First-principles data

According to r2SCAN+U, Li3Mn2O5 in P-1, triclinic has a calculated density of 4.08 g/cc and an energy relative to competing phases of 26 meV/atom.
According to r2SCAN+D4, Cu3O7Si2 in P-3m1, trigonal has a calculated density of 3.59 g/cc and an energy relative to competing phases of 173 meV/atom.
According to DFT (r2SCAN), O3V7 in C2/m, monoclinic (NM calculation) has a calculated density of 6.26 g/cc, an atomization energy per atom of 5.39 eV per atom and a total DOS at the Fermi energy of 0.555 per eV per atom.
According to DFT (r2SCAN), Os2SiZr in Fm-3m, cubic (NM calculation) has a calculated density of 13.79 g/cc and an atomization energy per atom of 7.10 eV per atom.
At the r2SCAN+U level, F6LiV2 in P312, trigonal shows a calculated density of 3.75 g/cc and an energy relative to competing phases of 12 meV/atom.
According to DFT (r2SCAN), CaCd2 in P6/mmm, hexagonal has a calculated density of 5.66 g/cc, an atomization energy per atom of 1.77 eV per atom and a total DOS at the Fermi energy of 0.56 per eV per atom.
At the r2SCAN+rVV10 level, Cl5LuTl2 in P21/m, monoclinic shows a calculated density of 5.29 g/cc, an energy relative to competing phases of 35 meV/atom and an atomization energy per atom of 3.91 eV per atom.
According to DFT-PBE, NaO3RbTe in P63, hexagonal has a calculated density of 4.00 g/cc, an energy relative to competing phases of 68 meV/atom and an atomization energy per atom of 3.68 eV per atom.